According to r2SCAN, a neutral vacancy on the Zr sublattice (VZr) (14-fold site) in Zr$_4$O (Pm$\bar{3}$m) (40-atom cell, O-rich growth conditions) has an E$_{form}$ of 1.00 eV.
According to r2SCAN, a neutral In-on-Pd antisite in HfPd2In (P4/mmm) (32-atom cell, from the pure elements) has an E$_{form}$ of 1.54 eV.
At the r2SCAN level, neutral Ag on the Sc site (AgSc) (next to 7 Ag, 1 Ir and 6 Sc) in Sc$_6$IrAg$_5$ (Immm) (24-atom supercell, referenced to the pure elements) shows an E$_{form}$ of 0.81 eV.
According to MACE-MPA-0 (machine-learned potential), a neutral vacancy on the Ni sublattice (VNi) (next to 1 Pt and 7 Si) in PtNi$_3$Si$_5$ (P3m1) (36-atom supercell, referenced to the pure elements) has an E$_{form}$ of 2.00 eV.
At the SOGGA11 level, a neutral vacancy on the U sublattice (VU) in UPdSn (P6$_3$/mmc) (36-atom supercell, referenced to the pure elements) (remark: doubtful: it includes the strain energy of another functional's geometry) shows an E$_{form}$ of 0.05 eV.
According to PBEsol, a neutral Al vacancy (5-fold site) in CaRh2Al2 (P4/nmm) (30-atom cell, from the pure elements) has an E$_{form}$ of 3.00 eV.
At the PBEsol level, a neutral Cd vacancy in CdGa2SiO6 (P-3m1) (40-atom cell, from the pure elements) shows an E$_{form}$ of 3.91 eV.
At the HSE06 level, a neutral vacancy on the Pt sublattice (VPt) (next to 4 Au and 8 Pt) in WPt$_6$Au (P4/mmm) (32-atom supercell, referenced to the pure elements) (remark: doubtful: it includes the strain energy of another functional's geometry) shows an E$_{form}$ of 1.26 eV.
At the HSE06 level, a neutral vacancy on the Ag sublattice (VAg) (site 1 of 2) in Ag$_3$GaAl$_2$ (Pmmn) (24-atom supercell, referenced to the pure elements) (remark: doubtful: it includes the strain energy of another functional's geometry) shows an E$_{form}$ of 0.66 eV.
According to PBEsol, a neutral Se vacancy (site 3 of 3) in Cd2Hg2SSe3 (Pm) (32-atom cell, from the pure elements) has an E$_{form}$ of 1.95 eV.
At the PBEsol level, neutral interstitial Ti (Ti$_\text{i}$) in ZrTi$_2$GeO$_8$ (Cm) (36-atom supercell, referenced to the pure elements) shows an E$_{form}$ of 0.36 eV.
According to HSE06, a neutral vacancy on the Cu sublattice (VCu) (site 5 of 6) in ordered Mg$_{0.75}$Zn$_{0.25}$Cu$_2$ (Cm) (36-atom supercell, referenced to the pure elements) (remark: doubtful: it includes the strain energy of another functional's geometry) has an E$_{form}$ of 0.82 eV.
At the rev-vdW-DF2 level, a neutral vacancy on the Ca sublattice (VCa) in BaCaTa$_2$O$_6$ (P4/mmm) (40-atom supercell, referenced to the pure elements) (remark: doubtful: it includes the strain energy of another functional's geometry) shows an E$_{form}$ of 1.02 eV.
At the rVV10 level, a neutral Se vacancy (site 2 of 3) in Hf2Se3Te (C2/m) (24-atom cell, from the pure elements) shows an E$_{form}$ of 3.89 eV.
At the PBEsol level, neutral In on the Ga site (InGa) (site 2 of 4) in ordered In$_{0.5}$Ga$_{0.5}$P (R3m) (48-atom supercell, referenced to the pure elements) shows an E$_{form}$ of 0.27 eV.
According to PET-OMat-S+D3(BJ) (machine-learned potential), neutral interstitial P (P$_\text{i}$) in In$_2$GaP$_3$ (P2$_1$) (24-atom supercell, referenced to the pure elements) has an E$_{form}$ of 2.77 eV.